Compound	Symmetry	Functional	Remark	Mixing energy relative to Lu$_2$GaAlO$_6$ and Sc$_2$GaAlO$_6$ in the R3 structure [meV/atom]
rhombohedral LuScGaAlO$_6$	R3, no. 146	r2SCAN	doubtful: the cell and its end members may not have kept one structure	4.419
Lu3ScGa2Al2O12	R3	PBEsol	doubtful: it includes the strain energy of another functional's geometry	2.781